Simulation summary

r2SCAN+rVV10 predicts that an F atom (in F5Ta; bonded to Ta, and to Si of the surface) of reacted TaF5 (turned into ClF5Ta (with Cl from the slab, on Si)) on Cl–Si(100)(2×1) with one Si–Cl bond per dimer atom (adsorbed at a surface density of 0.85 × 10¹⁴ per cm²) (remark: other products may be lower) has a length of the F–Ta bond of 2.31 Å, a length of the F-Si bond to the substrate of 1.67 Å and a vertical distance above the highest heavy atom of the adsorbate-free surface of -0.5 Å.